Task: estimate the HLE16 result for Co4 P4 S1 Se3 (#146) (remark: doubtful).
Answer: mean electronic relative permittivity 27.84 and long-wavelength refractive index (mean over directions) 5.276

Q: What does HSE06 hybrid DFT give for AuSbAs2 (I-42d)?
A: The calculated band gap is 0.0 eV.

Task: estimate the MS0 result for Mo2 S1 Se2 Te1 (#160) (+2.4% biaxial strain parallel to (0001), zero out-of-plane strain).
Answer: calculated band gap 0.2 eV

Task: estimate the optB88-vdW result for Ba3 S7 Ti2 (#139) (at 0.5 GPa).
Answer: density of states within about 0.4 eV of the Fermi level 0.242 states/eV per atom

Task: estimate the PET-OMAD-S (machine-learned potential) result for wolframite-type magnesium tungsten oxide (+2% biaxial strain parallel to (001), zero out-of-plane strain).
Answer: lowest optical phonon at the zone centre (negative if imaginary) 86.44 cm⁻¹

Q: What does rVV10 give for trigonal elemental selenium (remark: doubtful: it relaxed to a cell whose proportions differ from the given one's by over 8%)?
A: The lowest optical phonon at the zone centre (negative if imaginary) is 113.4 cm⁻¹.

Task: estimate the TM result for Ge1 Ni2 Sb1 (#187).
Answer: mean Fermi velocity 6.498 10⁵ m/s

Task: estimate the PET-OMat-S (machine-learned potential) result for Cu1 Ta1 (#123).
Answer: volume 15 Å³/atom

Task: estimate the HSE06 hybrid DFT result for Al1 B2 N2 P1 (#119).
Answer: calculated band gap 2.1 eV

Q: What does DFT (PBEsol) give for ordered Ta0.5Nb0.5As (#7)?
A: The energy of formation is -0.7 eV/atom.

Q: What does DFT (PBEsol) give for C2 Mo1 Si1 W2 (#8)?
A: The density of states within about 0.2 eV of the Fermi level is 0.247 states/eV per atom, the shear modulus (Hill average) is 164.3 GPa, the Young's modulus (Hill average) is 416.9 GPa, the Drude plasma energy (mean over directions) is 3.010 eV, the resistivity times mean free path, ρλ (mean over directions) is 25.04 10⁻¹⁶ Ω m² and the Poisson's ratio (Hill average) is 0.268.

Task: estimate the SCAN+rVV10 result for Bi2 Cd1 O6 Pb1 (#146).
Answer: energy of formation -1.2 eV/atom

Q: What does PET-MAD-S 1.6+D3(BJ) (machine-learned potential) give for Ag1 As2 Ga3 Se2 (#115)?
A: The volume is 23 Å³/atom.

Task: estimate the r2SCAN meta-GGA result for C1 Ga1 Ta1 Ti1 (#164) (biaxially strained by +1.5% in the (0001) plane).
Answer: volume 14 Å³/atom

Q: What does PBEsol+D3(BJ) give for Hg5 Mg2 S7 (#160)?
A: The volume is 24 Å³/atom.

Task: estimate the LDA (VWN) result for Ge1 Nb1 Ti1 (#139).
Answer: density of states within about 0.2 eV of the Fermi level 0.674 states/eV per atom

Q: What does HSE06 hybrid DFT give for ordered AlP0.625Sb0.375 (#6) (+2.25% biaxial strain parallel to (010), zero out-of-plane strain) (remark: without LO-TO splitting)?
A: The top optical phonon is 431 cm-1.

Q: What does r2SCAN meta-GGA give for Co5 Cr1 (#123)?
A: The density of states within about 0.2 eV of the Fermi level is 0.819 states/eV per atom, the spin polarisation near the Fermi level is -24.88 % and the largest spin moment on one atom is 1.917 μB.

Q: What does DFT (PBEsol) give for F6 Ni1 Pt1 (#148) (biaxially strained by +0.75% in the (10-10) plane) (remark: without LO-TO splitting)?
A: The top optical phonon is 554 cm-1.

Task: estimate the r2SCAN meta-GGA result for Lu1 N2 O3 Sc3 (#8).
Answer: highest zone-centre vibration of the computed cell 765.7 cm⁻¹ and energy of mixing from Lu4N2O3 and Sc4N2O3 in the C2/m structure 10.65 meV/atom

Measurements on unstrained KNbO3 (orthorhombic, Amm2) find a thermal conductivity of 4 W/(m K).
Task: estimate the r2SCAN meta-GGA result for rhombohedral potassium niobium oxide (#160) (uniaxial strain ∥ [11-20]: +3%).
Answer: lowest optical phonon at the zone centre (negative if imaginary) 129.9 cm⁻¹, mean lattice thermal conductivity at 300 K 8.661 W/(m K), lattice thermal conductivity across the c axis at 300 K 8.679 W/(m K), lattice thermal conductivity along the c axis at 300 K 8.626 W/(m K) and mean lattice thermal conductivity at 300 K with a single isotope of each element 8.708 W/(m K)

Q: What does r2SCAN meta-GGA give for wurtzite indium(III) phosphide (#186)?
A: The lowest optical phonon at the zone centre (negative if imaginary) is 53.91 cm⁻¹.

Q: What does DFT (PBEsol) give for Ba3GeS3O2 (Cmm2)?
A: The mean electron mass is 0.71 m_e.

Task: estimate the BEEF-vdW result for LiHfCu4 (F-43m).
Answer: volume 14 Å³/atom